First-principles data

Q: What does vdW-DF2 give for IrTi7 (Fm-3m) (remark: doubtful: the average over energy may be far from the value at the Fermi level itself, and can even change the other way)?
A: The density of electronic states g(E) within roughly 0.2 eV on either side of the Fermi level is 1.827 states/eV per atom.